Formula  Space group  System  Theory  Result
LiRhSn4  I4/mcm  r²SCAN geometry  r2SCAN + SOC  a-axis ρ₀λ figure of merit in the constant-mean-free-path approximation 58.4 ×10⁻¹⁶ Ω m²; (ρ₀λ)_c, constant mean free path 19.4 ×10⁻¹⁶ Ω m²; resistivity-mean free path product ρλ in the constant-λ approximation (from the orientationally averaged conductivity) 35.0 ×10⁻¹⁶ Ω m²
Hf3P2  Pnma  crystal structure from r²SCAN, cell edges b, c, a in order of increasing length  HSE06  a-axis ρ₀λ figure of merit in the constant-mean-free-path approximation 29.0 ×10⁻¹⁶ Ω m²; product of bulk resistivity and electron mean free path for current along b, with constant mean free path 28.5 ×10⁻¹⁶ Ω m²; (ρ₀λ)_c, constant mean free path 27.7 ×10⁻¹⁶ Ω m²; resistivity-mean free path product ρλ in the constant-λ approximation (from the orientationally averaged conductivity) 28.4 ×10⁻¹⁶ Ω m²